Task: estimate the r2SCAN+rVV10 result for trigonal dimercury oxide (P3₁21, No. 152).
Answer: volume 18.7 Å³ per atom

Task: estimate the r2SCAN+rVV10 result for La3Ac3B2N7 (Cm).
Answer: volume 16.7 Å³ per atom